According to LDA, orthorhombic Co₇Pt (Fmm2, No. 42) has a density of states within about 0.2 eV of the Fermi level of 0.888 states/eV per atom, a spin polarisation near the Fermi level of -53.70 % and a largest spin moment on one atom of 1.668 μB.